| compound | space group | case | functional | remark | highest optical phonon frequency at Γ [cm-1] |
|---|---|---|---|---|---|
| Mn$_{3}$ZnS$_{2}$Te$_{2}$ | R3m | - | PET-OMat-S (machine-learned potential) | not the ground state; without LO-TO splitting | 292 |
| Ta-W compound Ta$_{4}$W | R$\bar{3}$m | - | EAM (force field) | without LO-TO splitting | 167 |
| hafnium molybdenum germanide (HfMoGe$_{2}$) | Imm2 | - | HSE06 | without LO-TO splitting | 276 |
| Pt-In compound PtIn$_{2}$ | Fm$\bar{3}$m | +2.25% uniaxial strain along [110] | WC | without LO-TO splitting | 141 |
| Zn$_{5}$S$_{2}$SeTe$_{2}$ | I$\bar{4}$m2 | - | Stillinger-Weber (force field) | without LO-TO splitting | 425 |
| Ag$_{2}$InGaSeTe$_{3}$ | P1 | at 4 GPa | MACE-MPA-0 (machine-learned potential) | without LO-TO splitting | 230 |
| gallium aluminum phosphide (GaAl$_{2}$P$_{3}$) | C222 | - | PBEsol | without LO-TO splitting | 445 |
| Ti-Ni-Ga compound TiNiGa | P$\bar{6}$2m | -0.5% biaxial strain in the (10-10) plane | MACE-MPA-0 (machine-learned potential) | without LO-TO splitting | 245 |
| lanthanum titanium tantalum oxide (LaTiTaO$_{6}$) | P$\bar{3}$1c | +1% biaxial strain in the (0001) plane | r2SCAN | without LO-TO splitting | 748 |
| V-W-Mo compound V$_{2}$WMo | Fm$\bar{3}$m | at 1.5 GPa | PET-MAD-S 1.6 (machine-learned potential) | without LO-TO splitting | 265 |
| TiSnTaS6 | P3m1 | - | r2SCAN+rVV10 | without LO-TO splitting | 391 |
| Z-phase TaCrN | P4/nmm | +1% biaxial strain in the (100) plane | MACE-MPA-0 (machine-learned potential) | without LO-TO splitting | 405 |